GeS2 in the amorphous state, reaction Ge-S + HCl → Ge-Cl + H-S of one molecule with one Ge-S bond, averaged over 3 representative bonds
functional: rev-vdW-DF2 on r2SCAN+rVV10 geometries
remark: barely checked against measurements; a learned potential made the glass; probably about 0.2 eV too low, to judge by coupled cluster on molecules; at some sites a higher saddle may lie on the way
energy of the activated complex relative to the free gas and the bare glass: 0.83 eV
activation energy relative to the molecule's lowest-energy state next to the bond: 0.98 eV

the gas-phase dissociative electron attachment e⁻ + ScCp2Br → ScCp2⁻ + Br
functional: ωB97M-V//ωB97X-D3(BJ)
remark: not checked against measurements; a ground state's spin is unsure
E_th (thermochemical, 0 K): 4.41 eV

OH-terminated α-cristobalite SiO2(101) with 4.9 single Si-OH groups per nm², band of the C-H stretch of CH bonded to two C and O (3 modes per cell) at the reacting site after the step O-H* + Hf(OiPr)4 → O-Hf(OiPr)3* + iPrOH, simulation cell of 1.6 nm²
functional: GGA-PBEsol
remark: not checked against measurements; another conformer than in r2SCAN+rVV10; the product may have lower forms
IR intensity per cell with the field normal to the surface: 42 km/mol

a-InGaO (In:Ga = 1:2), O atom (neighbours Ga at 1.83 Å (which has 4 O), Ga at 1.86 Å (4 O), In at 2.17 Å (5 O); 2.64 Å from the defect) at an O vacancy (charge 0; the missing O was bonded to 2 In and 2 Ga; nearest metals Ga at 1.5 Å, In at 1.8 Å, In at 2.2 Å, Ga at 2.5 Å and Ga at 3.7 Å)
functional: LAK ΔSCF on r2SCAN geometries
remark: not checked against measurements; a learned potential made the glass
XPS chemical shift ΔE_b of the O 1s level relative to its mean in the defect-free film: 0.84 eV

rutile SnO2, Sn-site Cd, charge -1, spin 1/2, about C2h symmetry, nucleus: Cd with 6 O at 2.15 to 2.23 Å, part of the defect, 2.15 Å from the atom with the most spin
functional: DD-PBE0 on HSE06 geometries
site spin magnetisation (Voronoi-cell integration): 0.145 electrons

hydroxylated anatase TiO2(001) with 4.7 terminal OH/nm², reaction O-Ti(C5Me5)(OMe)2* + H2O → O-Ti(C5Me5)(OH)(OMe)* + MeOH (co-reactant's ligand exchange; following O-H* + Ti(C5Me5)(OMe)3 → O-Ti(C5Me5)(OMe)2* + MeOH; the grafted Ti is bonded to one O of the surface), surface supercell of 1.28 nm²
functional: HSE06-D3(BJ)//r2SCAN+rVV10
remark: r2SCAN+rVV10 missed its lab check on barriers
activation energy with respect to the adsorbed reactant: 0.96 eV
E_TS relative to separated reactants: 0.15 eV
reverse barrier from the adsorbed products: 0.19 eV
overall activation energy, largest rise from any state to a later one, with desorption included: 0.96 eV

polar orthorhombic (Pca21) HfO2 with La on 3.12% of the cation sites and P on 3.12% of the cation sites, stress-free, one quasi-random Hf30LaPO64 cell, single domain, axis 1 the long one and 3 along the polarization as counted from fluorite
functional: r2SCAN+rVV10
remark: not checked against measurements
piezoelectric constant e33: -1.23 C m⁻²
piezoelectric constant e31: -1.67 C m⁻²
piezoelectric constant e32: -1.34 C m⁻²
piezoelectric constant e15: -0.16 C m⁻²
piezoelectric constant e24: 0.65 C m⁻²

clean (111) surface of iridium, reacted SiH2(NEt2)2 (split into C8H20N2Si (on Ir) and 2 × H (on Ir)), adsorbed at a surface density of 0.63 × 10¹⁴ per cm²
functional: r2SCAN on r2SCAN+rVV10 geometries
remark: other products may be lower
work function after adsorption: 4.16 eV

MgO in Fm-3m, Na on Mg's site next to a vacancy of Mg, charge 0, spin 3/2, about Cs symmetry, nucleus: O with 6 Mg at 2.07 to 2.14 Å, 2.8 Å from the atom with the most spin
functional: PBEsol on HSE06 geometries
¹⁷O isotropic hyperfine coupling constant: -1.08 MHz
¹⁷O dipolar hyperfine coupling T (A∥ = a_iso + 2T): -3.75 MHz
¹⁷O quadrupole coupling constant: -1.02 MHz
site spin magnetisation (Voronoi-cell integration): 0.072 electrons

Pt in No. 225, S interstitial migration, P_H2S = P_H2 = 1 bar, hypothetical dilute solution with compound formation suppressed
functional: r2SCAN+rVV10 + harmonic transition-state theory on rescaled r2SCAN geometries and vibrations
remark: not checked against measurements; run without spin, though r2SCAN would give the crystal moments; the small cell strains the interstitial, raising its energy; the small cell strains the saddle, raising its energy
log10 permeability in atoms/(m·s) at 100 °C: -28.4
log10 permeability in atoms/(m·s) at 400 °C: -7.0
log10 permeability in atoms/(m·s) at 800 °C: 3.1

monolayer boron phosphide on a polar monolayer of α-In2Se3-type Ga2S3, 2×2 on √3×√3 cells, rotated by 30°, the polar layer strained to fit, as the polar layer's dipole switches from away from boron phosphide to toward it
functional: rev-vdW-DF2
remark: not checked against measurements; rough, as the gap is nearly or fully closed
energy change per unit area: 1.07 meV/Å^2
change in electrostatic potential difference (top vacuum minus bottom vacuum): 2.419 V
change in the mean electrostatic potential at boron phosphide's atoms relative to the polar layer's: 1.079 V

substitutional Cl on the O site in amorphous In-Zn-O (In:Zn = 1:5), charge +1, as a chloride ion, with Cl bonded to Zn at 2.44 Å, Zn at 2.44 Å, Zn at 2.44 Å, Zn at 2.82 Å
functional: r2SCAN meta-GGA
remark: a learned potential made the glass
harmonic wavenumber of the highest localised defect vibration (host immobilised): 247 cm-1
AIM charge q(Cl) of that atom: -0.66 e

amorphous oxide with a metal composition of In:Ga:Zn = 2:1:2, O atom (neighbours Ga at 1.89 Å (which has 5 O), Zn at 1.90 Å (4 O), Zn at 1.91 Å (5 O); 3.95 Å from the defect) at an O vacancy (charge 0; the missing O was bonded to 1 In and 3 Zn; nearest metals Zn at 1.5 Å, In at 1.9 Å, Zn at 2.3 Å, Zn at 2.5 Å and Zn at 3.7 Å)
functional: LAK on r2SCAN geometries
remark: such values missed their lab check; a learned potential made the glass
electric quadrupole coupling constant C_Q of the O-17 nucleus: 3.69 MHz
EFG tensor asymmetry: 0.40

amorphous In-Ga-Zn oxide (In:Ga:Zn = 5:1:6), O atom (bonded to 1 In, 1 Ga and 2 Zn; 2.72 Å from the defect) at an O vacancy (charge 0; the missing O was bonded to 1 In, 1 Ga and 2 Zn; nearest metals Ga at 1.4 Å, Zn at 1.6 Å, Zn at 1.7 Å, In at 2.7 Å and Zn at 3.3 Å)
functional: LAK on r2SCAN geometries
remark: such values missed their lab check; a learned potential made the glass; the sign means little, as η is near 1
electric quadrupole coupling constant C_Q of the O-17 nucleus: -2.36 MHz

zircon-type ZrSiO4, Zr-site La neighboring Zr-site La, charge +2, spin 2, about C2 symmetry, nucleus: O with 1 Si at 1.65 Å and 1 Zr at 2.12 Å, with the most spin, mean of 2 alike
functional: HSE06 hybrid DFT
remark: the defect's images may have set the spin's place
smallest-magnitude principal value of the ¹⁷O hyperfine tensor: 11.4 MHz
intermediate-magnitude principal value of the ¹⁷O hyperfine tensor: 11.7 MHz
principal component of A(¹⁷O) with the largest absolute value: -60.6 MHz
core-polarization contribution to the ¹⁷O isotropic hyperfine coupling constant: 20.4 MHz

In on the P sublattice near the interface of an In0.5Ga0.5As film pseudomorphic to InP(001), distance from interface 1 into InP = 2.1 Å, 4 bonds to In
functional: HSE06 hybrid DFT
remark: one site in one model; one charge is only metastable; this method missed its lab check
vertical transition level relative to the valence band maximum of In0.5Ga0.5As, q = -1 → -2: 1.12 eV
reorganisation energy released in charge state -2 after vertical charge transition from -1: 0.23 eV
vertical transition level relative to the valence band maximum of In0.5Ga0.5As, q = -2 → -1: 0.68 eV
reorganisation energy released in charge state -1 after vertical charge transition from -2: 0.21 eV
configuration coordinate displacement ΔQ for the -1/-2 transition: 3.3 amu^½ Å

diamond (C), substitutional Au impurity, charge +1, spin 1, about C3v symmetry, nucleus: C with 3 C at 1.49 to 1.51 Å and 1 Au at 1.90 Å, 1.9 Å from the atom with the most spin, mean of 3 alike
functional: HSE06 hybrid DFT
smallest-magnitude principal value of the ¹³C hyperfine tensor: 1.46 MHz
¹³C hyperfine principal value A_2 (intermediate in magnitude): 3.40 MHz
largest-magnitude principal component of the carbon-13 HFC tensor: 66.5 MHz
core contribution to A_iso(¹³C): -26.6 MHz

amorphous oxide with a metal composition of In:Ga:Zn = 2:1:3, O atom (neighbours Zn at 2.03 Å (which has 4 O), In at 2.10 Å (5 O), Zn at 2.17 Å (5 O), In at 2.17 Å (6 O); 3.36 Å from the defect) at an O vacancy (charge 0; the missing O was bonded to 2 In and 2 Zn; nearest metals Zn at 1.4 Å, In at 1.8 Å, Zn at 1.9 Å, In at 2.5 Å and In at 3.5 Å)
functional: LAK on r2SCAN geometries
remark: such values missed their lab check; a learned potential made the glass
electric quadrupole coupling constant C_Q of the O-17 nucleus: 1.79 MHz
EFG tensor asymmetry: 0.54

AlN(10-10), with one NH2 on each top Al and one H on each top N, O atom (in C5H7O2, which has no bond to the surface; bonded to C; accepting 3 H bonds from N; one of 2 alike) of reacted acetylacetone (enol) (split into C5H7O2 (with no bond to the surface) and H (on N)), coverage 1.08 per nm²
functional: HSE06 ΔSCF on r2SCAN+rVV10 geometries
remark: not checked against measurements; other products may be lower
ΔBE(O 1s) relative to gas-phase acacH (O bonded to C): -2.35 eV

θ-Al2O3 in C2/m, Hf on Al's site next to a vacancy of Al, in its lowest form at each charge
functional: DD-r2SCAN
remark: the supercell may bias an open shell's anisotropy; not checked against measurements
min eig(P_ij), elastic dipole tensor, q = -1, E_F − E_VBM = 0 (positive for expansion): -4.2 eV
intermediate principal value of the elastic dipole tensor (positive = expansive) for charge state -1, Fermi level at the VBM: 14.2 eV
largest principal elastic dipole component, q = -1, Fermi level referenced to and set at the VBM (positive sign for lattice dilation): 20.5 eV

GaP(001)-2×2:H, reaction Ga(C2H5)3(g) + H* → Ga(C2H5)2* + C2H6(g) (exchange with a surface group; the molecule's C atom bonds to the surface group's H atom, and the rest of the molecule stays on the surface) at a surface P atom, each dimer carrying one hydrogen atom, supercell area 1.18 nm²
functional: rev-vdW-DF2//r2SCAN+rVV10
remark: not checked against measurements; includes a rearrangement after desorption
energy needed to release the adsorbed product into the gas phase: -0.09 eV

Ga2O3 in the amorphous state, O atom (neighbours Ga at 1.83 Å (which has 4 O), Ga at 1.88 Å (4 O), Ga at 1.90 Å (4 O); 3.37 Å from the defect) at an O vacancy holding one H (charge -1; as H on metal; the missing O was bonded to 3 Ga; nearest metals Ga at 1.9 Å, Ga at 2.0 Å, Ga at 2.2 Å, Ga at 3.0 Å and Ga at 3.2 Å)
functional: r2SCAN ΔSCF
remark: not checked against measurements; a learned potential made the glass; metals trap two of the electrons; without the cell's charged background, about 0.2 eV higher per unit of positive charge
XPS chemical shift ΔE_b of the O 1s level relative to its mean in the defect-free film: 0.37 eV

wurtzite GaN in No. 186, Ga-site Mn neighboring Ga-site Sc, charge -1, spin 5/2, about Cs symmetry, nucleus: Ga with 4 N at 1.91 to 1.97 Å, 3.17 Å from the atom with the most spin
functional: HSE06 hybrid DFT
remark: the isotropic part lacks core polarization
Fermi contact term for ⁶⁹Ga: 7.56 MHz
axial hyperfine coupling constant b of ⁶⁹Ga (with A∥ = a + 2b): 0.60 MHz

diamond-cubic Ge, substitutional Sn impurity neighboring Li at an interstitial site, at the measured lattice, charge +1, C2v symmetry, local vibrational mode: the 3rd highest of 3
functional: r2SCAN meta-GGA
isotope shift Δω of the harmonic mode frequency for the ⁶Li defect relative to the ⁷Li defect: 23.1 cm-1

CH2CH2OH adsorbed on Rh(111) precovered with 1.9 (Cp) per nm², 1.57 nm² cell
functional: r2SCAN+rVV10//rev-vdW-DF2
remark: the same calculation in rev-vdW-DF2 missed its lab check on clean surfaces; the slab's lower magnetic state isn't used
ΔE_form with CH4, H2O and H2 gases as the energy reference: 1.54 eV

bare TiN(100) surface, reaction Ta(NtBu)(NEt2)3 → Ta(NtBu)(NEt2)2* + NEt2* (dissociative adsorption), surface supercell of 1.16 nm²
functional: r2SCAN+rVV10
remark: this method missed its lab check on barriers; crowded by its periodic images
activation energy with respect to the adsorbed reactant: 1.60 eV
E_TS relative to separated reactants: -1.33 eV
ΔE‡_rev: 0.94 eV
overall energy barrier (largest rise from any state to a later one): 1.60 eV

amorphous InGaZnO4 quenched at 3 K/ps, O atom (bonded to 1 In, 1 Ga and 2 Zn; 3.63 Å from the defect) at an O vacancy holding one H (charge -1; as H on metal; the missing O was bonded to 1 In, 1 Ga and 1 Zn; nearest metals Zn at 1.7 Å, In at 2.0 Å, Ga at 2.6 Å, Ga at 3.4 Å and Ga at 3.6 Å)
functional: r2SCAN meta-GGA
remark: such values missed their lab check; a learned potential made the glass; metals trap two of the electrons, and in HSE06 such forms are almost never as stable as charge +1
electric quadrupole coupling constant C_Q of the O-17 nucleus: 2.12 MHz
EFG tensor asymmetry: 0.29

hydrogen-terminated Si(111) surface, reaction CH3(g) + H* → CH4(g) (abstraction by a radical) at a surface Si atom, surface supercell of 1.15 nm²
functional: transition-state theory on RPBE//r2SCAN+rVV10
remark: r2SCAN+rVV10 missed its lab check on barriers
lg(r/s⁻¹) per free surface site, gas → TS, 1 Torr, 400 °C: 3.1
lg(r/s⁻¹) per free surface site, gas → TS, 1 Torr, 600 °C: 3.4
lg(r/s⁻¹) per free surface site, gas → TS, 1 Torr, 800 °C: 3.7
lg(r/s⁻¹) per free surface site, gas → TS, 1 Torr, 1000 °C: 3.9

rhombohedral BaTiO3 in R3m, Sc on Ba's site
functional: DD-RSH-CAM
remark: a further charge may be stable; this method missed its lab check
most positive stable charge: 1 e
lower limit of the stable charge states: 0.00 e

W monomer at an A step (square microfacet) on Pd(111)
functional: GGA-PBEsol
remark: the same calculation in r2SCAN+rVV10 missed its lab check on metal adatoms; the adatom is metastable, as it's lower once it enters or rearranges the surface
adsorption energy at the step foot, relative to the free atom (negative = bound): -8.062 eV

4H-SiC in P63mc, Si on C's site next to Ti on Si's site, 4H polytype, charge +1, spin 1/2, on the quasi-cubic site of C and the quasi-cubic site of Si, about C3v symmetry, nucleus: Si with 4 C at 1.88 to 2.00 Å, 6.66 Å from the atom with the most spin
functional: HSE06 hybrid DFT
site spin magnetisation (Voronoi-cell integration): 0.013 electrons
s-orbital spin population in the atom's PAW sphere: 0.002 electrons
l = 1 component of the spin population in the atom's PAW sphere: 0.007 electrons
integrated d spin density inside the atomic PAW sphere: 0.001 electrons

BN in F-43m, Ni migration by the interstitial mechanism, path: the lowest for long-range travel, charge 0
functional: HSE06 hybrid DFT
remark: not checked against measurements
minimum eigenvalue of ΔP_ij = P_ij(saddle) − ⟨P_ij(ground state)⟩, averaged over orientations, P being the elastic dipole tensor (positive for expansion): -15.5 eV
middle eigenvalue of ΔP = P_saddle − ⟨P_ground state⟩, with ⟨ ⟩ the average over orientations (positive for lattice expansion): -7.7 eV
ΔP_max, largest principal elastic dipole of the transition state after subtracting the orientation-averaged ground-state dipole (positive for dilatation of the crystal): 20.9 eV